DFT results

Compound & Space group & Method & Hole mobility in the ab plane at room temperature [cm²/Vs] & μ$_{h}$ (∥ c, 300 K) [cm²/Vs] & Hole mobility at room temperature averaged over directions in the strained plane [cm²/Vs] & Hole mobility μ$_{⊥}$ at room temperature (perpendicular to the strain plane) [cm²/Vs] \\
\hline
2H-SnS2 & P-3m1 & PBEsol on HSE06 bands with spin–orbit coupling & 5.865 & 40.44 & 5.865 & 40.44 \\